* Cd + Os system (two neutral atoms in free space), lowest-lying state found, measured from the free-atom dissociation limit: scalar-relativistic PBE0 (remark: not checked against measurements; lacks spin-orbit coupling, which matters here) interaction potential at an internuclear distance of 1.8 Å 9.387 eV, interaction potential at an internuclear distance of 2 Å 3.571 eV, interaction potential at an internuclear distance of 2.2 Å 0.882 eV, interaction potential at an internuclear distance of 2.4 Å -0.156 eV, interaction potential at an internuclear distance of 2.6 Å -0.431 eV
* Si + Ir system (two neutral atoms in free space), lowest-lying state found, measured from the free-atom dissociation limit: scalar-relativistic r2SCAN (remark: not checked against measurements) interaction potential at an internuclear distance of 0.25 Å 10037.5 eV, interaction potential at an internuclear distance of 0.3 Å 6411.1 eV, interaction potential at an internuclear distance of 0.35 Å 4303.8 eV, interaction potential at an internuclear distance of 0.4 Å 2995.3 eV, interaction potential at an internuclear distance of 0.45 Å 2127.1 eV, interaction potential at an internuclear distance of 0.5 Å 1534.8 eV
* an isolated pair of neutral Ni and Au atoms, lowest electronic state found, relative to the separate atoms: scalar-relativistic CCSD(T) (remark: not checked against measurements) interaction potential at an internuclear distance of 1.5 Å 15.89 eV, interaction potential at an internuclear distance of 1.6 Å 9.161 eV, interaction potential at an internuclear distance of 1.8 Å 1.926 eV, interaction potential at an internuclear distance of 2 Å -0.974 eV, interaction potential at an internuclear distance of 2.2 Å -1.955 eV
* an isolated pair of neutral P and Sb atoms, lowest electronic state found, relative to the separate atoms: scalar-relativistic r2SCAN (remark: not checked against measurements) interaction potential at an internuclear distance of 2.2 Å -3.483 eV
* Be + Sc system (two neutral atoms in free space), lowest-lying state found, measured from the free-atom dissociation limit: scalar-relativistic r2SCAN (remark: not checked against measurements) interaction potential at an internuclear distance of 0.3 Å 864.5 eV, interaction potential at an internuclear distance of 0.35 Å 597.5 eV, interaction potential at an internuclear distance of 0.4 Å 427.6 eV, interaction potential at an internuclear distance of 0.45 Å 316.7 eV, interaction potential at an internuclear distance of 0.5 Å 242.1 eV, interaction potential at an internuclear distance of 0.6 Å 150.7 eV
* an isolated pair of neutral Kr and Mo atoms, lowest electronic state found, relative to the separate atoms: scalar-relativistic ωB97M-V (remark: not checked against measurements) interaction potential at an internuclear distance of 0.7 Å 737.9 eV, interaction potential at an internuclear distance of 0.8 Å 465.0 eV, interaction potential at an internuclear distance of 0.9 Å 300.6 eV, interaction potential at an internuclear distance of 1 Å 196.1 eV, interaction potential at an internuclear distance of 1.1 Å 129.5 eV, interaction potential at an internuclear distance of 1.2 Å 86.11 eV
* Cs + Tl system (two neutral atoms in free space), lowest-lying state found, measured from the free-atom dissociation limit: scalar-relativistic LDA (remark: not checked against measurements; lacks spin-orbit coupling, which matters here) interaction potential at an internuclear distance of 2 Å 8.482 eV, interaction potential at an internuclear distance of 2.2 Å 3.936 eV, interaction potential at an internuclear distance of 2.4 Å 1.570 eV, interaction potential at an internuclear distance of 2.6 Å 0.357 eV, interaction potential at an internuclear distance of 2.8 Å -0.228 eV, interaction potential at an internuclear distance of 3 Å -0.464 eV
* Be + Hf system (two neutral atoms in free space), lowest-lying state found, measured from the free-atom dissociation limit: scalar-relativistic MP2 (remark: not checked against measurements) interaction potential at an internuclear distance of 0.15 Å 8585.1 eV, interaction potential at an internuclear distance of 0.2 Å 4735.1 eV, interaction potential at an internuclear distance of 0.25 Å 2863.3 eV, interaction potential at an internuclear distance of 0.3 Å 1861.1 eV, interaction potential at an internuclear distance of 0.35 Å 1266.4 eV, interaction potential at an internuclear distance of 0.4 Å 884.6 eV